1. monoclinic HfO2 (P21/c), Al on Hf's site next to interstitial Cu, charge +3, spin 1/2, about C1 symmetry, nucleus: O with 3 Hf at 2.14 to 2.20 Å, with the most spin: r²SCAN on HSE06 geometries (remark: in a test radical the isotropic part was over 25% off the all-electron value) isotropic hyperfine interaction with the oxygen-17 nucleus -86.3 MHz, anisotropic ¹⁷O hyperfine coupling constant b (A∥ = a + 2b) -105 MHz